| compound | case | method | remark | ¹⁷O quadrupolar coupling constant C_Q [MHz] |
|---|---|---|---|---|
| amorphous InGaZnO4 of low density (4.75 g/cm³) | O atom (bonded to 1 In, 2 Ga and 1 Zn at 1.89 to 2.26 Å), defect-free, quenched sample 1 | HSE06 on r²SCAN geometries | such values missed their lab check; a learned potential made the glass | -1.89 |